DFT results

compound, space group, case, method, remark, result
gas-phase ion-pair formation e⁻ + Sn(OtBu) → Sn⁻ + OtBu⁺ (rearranged) + e⁻, -, -, CCSD(T)//ωB97X-D3(BJ), not checked against measurements, thermochemical threshold energy at 0 K 8.00 eV
the gas-phase dissociative electron attachment e⁻ + TeOCl2 → TeCl2 + O⁻, -, -, r2SCAN-D4//ωB97X-D3(BJ), not checked against measurements, thermochemical threshold energy at 0 K 2.47 eV
m-HfO2, -, "defect pair of a tantalum substitutional on hafnium and a carbon substitutional on oxygen, charge +3, at a 3-fold site of O, C1 symmetry, atom: the defect's C, with 2 O, 1 Ta and 2 Hf as neighbours", r2SCAN meta-GGA, the structure may be metastable in r2SCAN, "single-atom (Einstein) wavenumber (stiffest axis, with all other atoms held) 883 cm-1; single-atom (Einstein) wavenumber (middle axis, with all other atoms held) 672 cm-1; single-atom (Einstein) wavenumber (softest axis, with all other atoms held) 429 cm-1"
gas-phase reaction ScPh3 → ScPh2 + Ph, -, -, a collision-limit estimate on ωB97M-V//PBE0-D3(BJ), not checked against measurements, log10 of an upper bound on the high-pressure rate constant in s⁻¹ (200 °C) -18.4; log10 of an upper bound on the high-pressure rate constant in s⁻¹ (300 °C) -11.7; log10 of an upper bound on the high-pressure rate constant in s⁻¹ (400 °C) -7.0
wurtzite AlN with Gd on 8.33% of the cation sites, -, "(0001) film at +1% biaxial strain, one quasi-random Al44Gd4N48 cell", GGA-PBEsol, the same calculation in r2SCAN+rVV10 missed its lab check, optical permittivity perpendicular to c 4.94; optical permittivity along c 5.12
ring-C6 adsorbed on Si-terminated PtSi(011) (axes b < a < c), -, ring-C6: a ring of bare carbon atoms, RPBE//rev-vdW-DF2, the same calculation in rev-vdW-DF2 missed its lab check, formation energy (against CH4(g) and H2(g)) 14.56 eV
bond-breaking step that turns adsorbed CH2CHCHC into adsorbed CHCHCHC plus hydrogen adatom on Al/Rh-terminated RhAl(110), -, -, r2SCAN+rVV10//rev-vdW-DF2, not checked against measurements, reaction energy (each species adsorbed separately) 0.00 eV
pseudomorphic Al0.25Ga0.75As on GaAs(001), -, As atom (bonded to 4 Ga at 2.45 to 2.46 Å; 0.7 Å into the GaAs from the interface) in a stack, HSE06 hybrid DFT, one small model of the interface; the alloy is an ordered stand-in, intrinsic-atomic-orbital (IAO) charge of As (ground state) -0.08 e
N2_ads on rhodium (111), -, -, r2SCAN+rVV10//rev-vdW-DF2, the same calculation in rev-vdW-DF2 missed its lab check; the slab's lower magnetic state isn't used, adsorption energy (negative if bound) -0.76 eV; formation energy (against NH3(g) and H2(g)) 1.23 eV
Al_i in a-SiOCN:H (11% H), -, "charge state 0, averaged over the lowest-energy site in each cell", r2SCAN meta-GGA, this method missed its lab check; the glass is a bond-switching model, distance from Al to its nearest atom 1.63 Å
a-In-Ga-O (cation ratio In:Ga = 1:5), -, "Ga atom (bonded to 5 O; 3.23 Å from the defect) at interstitial H (charge -1; as H on metal; nearest metals Ga at 1.7 Å, In at 2.0 Å, Ga at 3.1 Å, Ga at 3.2 Å and Ga at 3.2 Å)", LAK on r2SCAN geometries, such values missed their lab check; a learned potential made the glass; usually not the lowest form at this charge; includes a lasting rearrangement of the glass, quadrupole coupling C_Q of ⁷¹Ga -19.7 MHz
"hydroxylated bixbyite Y2O3(111), with 3.1 bridging OH per nm²", -, "C atom (in C6H6N; bonded to H and 2 C; C-C 1.38 to 1.40 Å; one of 2 alike) of the adsorbed product of the step OH* + aniline → NHPh* + H2O, coverage 0.52 per nm²", r2SCAN on r2SCAN+rVV10 geometries, the product may have lower forms, "Bader charge of C (ground state) 0.00 e; Bader charge of C (with the core hole, counting its charge) -1.22 e; adsorbate's gain of Bader electrons with the core hole (which overstates the charge transfer) 0.17; range of the initial-state C 1s shifts over the like atoms (highest less lowest) 0.15 eV"
"amorphous mixed oxide of indium, gallium and zinc in the atomic proportions 1:3:6", -, "Ga atom (neighbours O at 1.84, 1.86 and 1.90 Å; nearest metal Zn at 2.68 Å; 3.86 Å from the defect) with the most spin in its sphere at an O vacancy holding one H (charge 0; as H on metal; the missing O was bonded to 1 Ga and 3 Zn; nearest metals Ga at 1.8 Å, Zn at 2.0 Å, Zn at 2.0 Å, Zn at 2.6 Å and In at 3.3 Å)", r2SCAN meta-GGA, a learned potential made the glass; this form is never the stable one in HSE06, net s spin on the atom (in its PAW sphere) 0.109 electrons; net p spin on the atom (in its PAW sphere) 0.109 electrons; net d spin on the atom (in its PAW sphere) 0.008 electrons
S on Sn's site in free-standing monolayer SnS (puckered), -, -, r2SCAN+rVV10, one charge is never the lowest in HSE06 (negative U); such values missed their lab check, transition level above valence band (+2/+1) -0.08 eV; transition level below conduction band (+2/+1) 1.95 eV; transition level relative to the vacuum level (+2/+1) -5.03 eV
hydrogen-terminated silicon (100)-(2×1) with one hydrogen atom at each end of every dimer, -, "band of the bend of CH bonded to two C and Ru (the 2nd highest in wavenumber of 6 such; one mode per cell) at the reacting site after the step Si-H* + RuCp2 → Si-Ru(C5H5)* + CpH, 1.2 nm² surface cell", GGA-PBEsol, "not checked against measurements; the product may have lower forms; rough, from few k-points", "infrared intensity (per cell, summed over both in-plane directions) 2.7 km/mol"
splitting of CHCCC* into CHC* and C2* on the Al3Ta(110) surface with aluminum as the outermost layer, -, -, optB88-vdW//rev-vdW-DF2, not checked against measurements, reaction energy (each species adsorbed separately) 0.55 eV
gaseous CdS, -, name: cadmium monosulfide, ωB97X-D3(BJ), -, zero-point energy 0.025 eV; harmonic wavenumber 398 cm-1
KGa, Pnma, "r2SCAN structure, axes b < c < a", r2SCAN+SOC, -, ballistic conductance per area (across the (001) plane) 0.0430 ×10¹⁵ S/m²; ballistic conductance per area (across the (100) plane) 0.0380 ×10¹⁵ S/m²; ballistic conductance per area (across the (010) plane) 0.265 ×10¹⁵ S/m²; ballistic conductance per area (across the (110) plane) 0.242 ×10¹⁵ S/m²; ballistic conductance per area (across the (101) plane) 0.0441 ×10¹⁵ S/m²; ballistic conductance per area (across the (011) plane) 0.218 ×10¹⁵ S/m²
V_O + H near the interface of a-Al2O3 on a-InGa3Zn2O8, -, 1.2 Å from interface 1 on the amorphous Al2O3 side, HSE06 hybrid DFT, one site in one model; a nearby site is lower; a lower state of another sort isn't counted; includes a wider rearrangement of the stack; a lower structure may be missing; the passivant doesn't stay bonded at the defect; its depth differs with its charge; not checked against measurements, binding energy (positive if bound) relative to interstitial H 4.1 Å into the amorphous Al2O3 (Fermi level at the VBM of amorphous InGa3Zn2O8) 0.27 eV; binding energy (positive if bound) relative to interstitial H 4.1 Å into the amorphous Al2O3 (Fermi level at mid-gap of amorphous InGa3Zn2O8) 0.27 eV
reaction cyclo[C(CH3)CH2CH2CHCH]* → MeCpH* + H* on Ru(0001), -, MeCpH: 1-methylcyclopentadiene, harmonic transition-state theory on rev-vdW-DF2, this method missed its lab check on barriers, "log10 of the forward rate constant in s⁻¹ (200 °C) 10.3; log10 of the forward rate constant in s⁻¹ (300 °C) 10.8; log10 of the forward rate constant in s⁻¹ (400 °C) 11.3; log10 of the backward rate constant in s⁻¹ (300 °C, per site at unit coverages) 5.8"
an isolated pair of neutral H and F atoms, -, lowest electronic state found, scalar-relativistic r2SCAN, -, highest occupied orbital energy (0.6 Å apart) -10.97 eV; highest occupied orbital energy (0.7 Å apart) -10.69 eV; highest occupied orbital energy (0.8 Å apart) -10.41 eV
gas-phase reaction SnCl4 + HF → SnFCl3 + HCl, -, -, transition-state theory on ωB97M-V//PBE0-D3(BJ), not checked against measurements; the barrier from the reactants' complex may be much higher, log10 of the rate per molecule in s⁻¹ under 100 Pa of the co-reactant (200 °C) -3.3; log10 of the rate per molecule in s⁻¹ under 100 Pa of the co-reactant (300 °C) -2.1; log10 of the rate per molecule in s⁻¹ under 100 Pa of the co-reactant (400 °C) -1.3
step in which adsorbed W(OH)F4 and adsorbed H react to give adsorbed WF4 and adsorbed H2O on W(110), -, -, rev-vdW-DF2, this method puts whole depositions too far uphill, reaction energy (each species adsorbed separately) 0.82 eV
two-atom system of uncharged Ru and Pt in free space, -, "lowest state found, referenced to the free atoms", scalar-relativistic PBE0, not checked against measurements, interaction energy (0.9 Å apart) 413.1 eV; interaction energy (1 Å apart) 248.3 eV